Calculated properties

When (K,Nb)-substituted perovskite BaTiO$_{3}$ with 1 K_Ba and 1 Nb_Ti in a 8-f.u. cell (disorder modeled by one quasirandom supercell at zero stress) is calculated with r2SCAN+rVV10 (remark: not checked against measurements), the energy relative to 0.875 perovskite BaTiO3 + 0.125 perovskite KNbO3 is 23.0 meV per formula unit.